KZnP [P63/mmc], (11-20) surface, 6.1 Å film | DFT-PBEsol | electron affinity χ 2.9 eV
ordered Mg0.4Zn0.6S0.8Se0.2(010) surface [Cm], 3.9 Å thick layer | DFT-HSE06 | electron affinity χ 2.9 eV
Ga2AlBAs4(11-20) surface [R3m], 7.7 Å thick layer | DFT-PBEsol | electron affinity χ 4.3 eV
MgPb2I6 [C2/m], sheet, 3 layers | r2SCAN+D3(BJ) | electron affinity χ 3.4 eV